First-principles data

Q: What does CCSD(T)//ωB97X-D3(BJ) give for dissociative electron attachment to gas-phase ZrHCl yielding H⁻ and ZrCl (remark: not checked against measurements; a ground state's spin is unsure)?
A: The 0 K thermochemical threshold energy is 2.45 eV.